DFT results

Compound; Case; Theory; Remark; Result
H3O⁺-mediated Ge–Se bond hydrolysis in GeH2(OH)–SeGeH3 (GeSe cluster model) in aqueous solution; 3 additional explicit H₂O, etchant at 1 mol L⁻¹, alternative pathway (associative) rather than the lowest found; PBE0-D3(BJ)/SMD//B3LYP-D4; "this method missed its lab check; a structure keeps a stray imaginary mode; probably too high, as the hydronium must stay beside the bond"; overall free-energy barrier ΔG‡ (25 °C, largest climb from the reactants or any earlier minimum) 97.4 kJ/mol
beta-Ga2O3; Fe incorporated on the Ga sublattice paired with Si incorporated on the Ga sublattice, lowest-energy configuration for each charge state; hybrid DFT (HSE06); "the pair may not be bound; the supercell may bias an open shell's anisotropy; its two charges lie on unlike sites or axes; not checked against measurements"; "CTL (+2/+1) referenced to the valence band edge, cell volume changed hydrostatically by -1.5% 0.440 eV; CTL (+2/+1) referenced to the valence band edge, cell volume changed hydrostatically by +1.5% 0.360 eV; ε(+2/+1) − E_VBM at -2% biaxial (001) strain 0.513 eV; ε(+2/+1) − E_VBM at +2% biaxial (001) strain 0.206 eV; defect level E(+2/+1) − E_v, uniaxially stressed along [100] to -1% strain 0.439 eV; defect level E(+2/+1) − E_v, uniaxially stressed along [100] to +1% strain 0.360 eV"